{"compound": "amorphous carbon-doped silicon oxide (SiCOH) with a methyl/Si molar ratio of two thirds (represented by Si27C18O45H54)", "system": "reaction Si-O + H2O → Si-OH + H-O of one molecule with one Si-O bond, one 1.61 Å bond taken as typical, in a 145° Si–O–Si linkage with 4 O on the attacked Si and 2 Si on the leaving-group O, once the product has formed", "method": "r2SCAN+rVV10", "remark": "the glass is a bond-switching model", "distance from the attacked Si to the leaving O [Å]": 3.33, "distance from the attacked Si to the molecule's O [Å]": 1.61, "distance from the molecule's O to the transferred H [Å]": 2.82, "distance from the leaving O to the transferred H [Å]": 0.97}
{"compound": "SiO2 in non-crystalline form", "system": "reaction Si-O + NH3 → Si-NH2 + H-O of one molecule with one Si-O bond, one 1.63 Å bond taken as typical, in a 126° Si–O–Si linkage with 4 O on the attacked Si and 2 Si on the leaving-group O, once the product has formed", "method": "r2SCAN+rVV10", "remark": "a learned potential made the glass", "distance from the attacked Si to the leaving O [Å]": 3.26, "distance from the attacked Si to the molecule's N [Å]": 1.73, "distance from the molecule's N to the transferred H [Å]": 1.57, "distance from the leaving O to the transferred H [Å]": 1.01}